Calculated properties

Compound	Symmetry	Functional	Result	experimental value
CoOs3	Pmmm, No. 47	r2SCAN	volumetric mass density 19.04 g/cm3; decomposition energy ΔEd (compound minus competing phases) 474 meV atom⁻¹; atomization energy per atom 6.80 eV per atom; D(EF) 0.86 per eV per atom	-
ordered Hf0.5Zr1.5S3	C2/m, No. 12	r2SCAN	volumetric mass density 5.28 g/cm3; decomposition energy ΔEd (compound minus competing phases) 5 meV atom⁻¹; atomization energy per atom 5.95 eV per atom; D(EF) 0.45 per eV per atom	-
OsP4	C2221, No. 20	r2SCAN	volumetric mass density 6.67 g/cm3; decomposition energy ΔEd (compound minus competing phases) 35 meV atom⁻¹; atomization energy per atom 4.76 eV per atom	OsP4 (r (CdP4 type), P21/c): density 6.78 g/cm³ (298 K, X-ray density)
RbIn3O5	Pnma	r2SCAN	volumetric mass density 6.19 g/cm3; decomposition energy ΔEd (compound minus competing phases) -4 meV atom⁻¹; atomization energy per atom 4.27 eV per atom	-
CaGa2Al2	I4/mmm	r2SCAN	volumetric mass density 3.94 g/cm3; decomposition energy ΔEd (compound minus competing phases) -36 meV atom⁻¹; atomization energy per atom 3.39 eV per atom; D(EF) 0.31 per eV per atom	-
gamma′-Co4N	-	r2SCAN	volumetric mass density 8.16 g/cm3; decomposition energy ΔEd (compound minus competing phases) 94 meV atom⁻¹; atomization energy per atom 4.65 eV per atom; D(EF) 0.98 per eV per atom	-
TiGeTe6	C2/m, No. 12	r²SCAN+rVV10	volumetric mass density 6.18 g/cm3; decomposition energy ΔEd (compound minus competing phases) -13 meV atom⁻¹; atomization energy per atom 3.34 eV per atom	TiGeTe6 (monoclinic): density 6.39 g/cm³ (single crystal, 113 K, X-ray density)
La3Sc5O12	Ia-3d, No. 230	r2SCAN	volumetric mass density 4.86 g/cm3; decomposition energy ΔEd (compound minus competing phases) 81 meV atom⁻¹; atomization energy per atom 7.06 eV per atom	-
LaRhI	P-3m1, No. 164	r2SCAN	volumetric mass density 6.24 g/cm3	-
Pt3Pb2Te2	Pmmn, No. 59	r2SCAN	volumetric mass density 11.71 g/cm3; atomization energy per atom 4.23 eV per atom; D(EF) 0.24 per eV per atom	-
Li2TeCl6	P-31m	r²SCAN+rVV10	volumetric mass density 2.84 g/cm3; decomposition energy ΔEd (compound minus competing phases) 9 meV atom⁻¹; atomization energy per atom 2.89 eV per atom	-
ZrNbC2	I41/amd, No. 141	r2SCAN	volumetric mass density 7.15 g/cm3; decomposition energy ΔEd (compound minus competing phases) 19 meV atom⁻¹; atomization energy per atom 7.66 eV per atom; D(EF) 0.28 per eV per atom	-
Cd3TeSe2	P3m1, No. 156	r²SCAN+rVV10	volumetric mass density 5.67 g/cm3; decomposition energy ΔEd (compound minus competing phases) 17 meV atom⁻¹; atomization energy per atom 2.62 eV per atom	-
Ag2CdGeS4	Pmn21	r2SCAN	volumetric mass density 4.78 g/cm3; decomposition energy ΔEd (compound minus competing phases) -10 meV atom⁻¹; atomization energy per atom 3.26 eV per atom	density 4.8334 g/cm³ (orthorhombic, Pmn2_1, X-ray density)
Ba3O2Cl	P-3m1	r2SCAN	volumetric mass density 5.47 g/cm3; decomposition energy ΔEd (compound minus competing phases) 71 meV atom⁻¹; atomization energy per atom 4.71 eV per atom; D(EF) 0.29 per eV per atom	-
hexagonal perovskite Ba5Nb4O15	-	r2SCAN	volumetric mass density 6.24 g/cm3; decomposition energy ΔEd (compound minus competing phases) -42 meV atom⁻¹; atomization energy per atom 6.48 eV per atom	-